DFT results

An O atom (neighbours Ga at 1.87 Å (which has 4 O), Ga at 1.89 Å (4 O), Ga at 1.91 Å (3 O); 2.98 Å from the defect) at an O vacancy (charge 0; the missing O was bonded to 1 Ga and 2 Zn; nearest metals Ga at 1.4 Å, Zn at 1.5 Å, Zn at 1.8 Å, Ga at 3.3 Å and Ga at 3.4 Å) in amorphous Ga-Zn mixed oxide with a molar Ga-to-Zn ratio of 1:1 was studied in DFT (r2SCAN) (remark: not checked against measurements; a learned potential made the glass; with the core hole its sign may differ), where its O 1s XPS binding energy shift (initial-state approximation) referenced to the mean of all O sites in the defect-free film equals 0.42 eV and its initial-state contribution to the O 1s binding energy shift, referenced to the same atom with no defect present equals -0.36 eV.
Within LAK on r2SCAN geometries, a Ga atom (bonded to 4 O at 1.80 to 1.92 Å) in amorphous In-Ga mixed oxide with a molar In-to-Ga ratio of 1:5 (defect-free, quenched sample 8) (remark: such values missed their lab check; a learned potential made the glass) is found to have a ⁷¹Ga quadrupole coupling C_Q (eQV_zz/h) of 19.2 MHz.
Within harmonic transition-state theory on r2SCAN+rVV10//rev-vdW-DF2, the reaction Ir(MeCp)(cod)* + O* → Ir(cyclo[C(CH2)CHCHCHCH])(cod)* + OH* on Ir(100) (cod: 1,5-cyclooctadiene) (remark: the same calculation in rev-vdW-DF2 missed its lab check on barriers) is found to have a log10 k_fwd (s⁻¹ per site, unit coverages) at 200 °C of 8.8, a log10 k_fwd (s⁻¹ per site, unit coverages) at 300 °C of 9.4 and a log10 k_fwd (s⁻¹ per site, unit coverages) at 400 °C of 9.8.
Within r2SCAN molecular dynamics, the recoil ejection of HfF5 from the surface of initially bare monoclinic HfO2(-111), then modified (O replaced by 2 F: 10.7 per nm²) (kick along the outward normal to the group HfF5 as a whole with ligands that it shared with its neighbours, which has 2 Hf-F and 3 F-Hf bonds to the surface and whose Hf lies 1.89 Å below the highest atom, 1.31 nm² cell at 0 K, one trajectory after a recoil of 8.789 eV, the departing fragment being the kicked atoms with any ligands that hung on them, less any that have broken away) (remark: may be off, as the trajectory didn't conserve energy well) is found to have a restoring force on the departing fragment at 23.04 fs of 5.20 eV/Å, a restoring force on the departing fragment at 47.04 fs of 4.42 eV/Å, a restoring force on the departing fragment at 80.04 fs of 2.92 eV/Å, a restoring force on the departing fragment at 121.62 fs of 2.07 eV/Å, a restoring force on the departing fragment at 177.3 fs of 0.77 eV/Å and a restoring force on the departing fragment at 242.74 fs of 0.99 eV/Å.